{"compound": "clean Re(0001)", "system": "reaction WCl5 → WCl4* + Cl* (dissociative adsorption), 1.05 nm² cell", "method": "r2SCAN+rVV10", "TS bond length of the W–Cl bond that is cleaved [Å]": 2.56, "lower limit of the transition-state imaginary frequency [cm⁻¹]": 36}
{"compound": "clean Co(0001)", "system": "reaction WCl5 → WCl4* + Cl* (dissociative adsorption), 0.84 nm² cell", "method": "r2SCAN+rVV10", "TS bond length of the W–Cl bond that is cleaved [Å]": 2.84, "lower limit of the transition-state imaginary frequency [cm⁻¹]": 73}